Simulation summary

Task: estimate the r2SCAN+rVV10 result for ordered Mg0.5Zn0.5Te in R3m.
Answer: highest phonon frequency 296 cm-1, highest longitudinal phonon frequency at gamma 296 cm-1, mean phonon frequency 144 cm-1, Debye temperature of the mean phonon frequency 277 K, widest phonon gap 63 cm-1 and zero point energy 26.9 meV/atom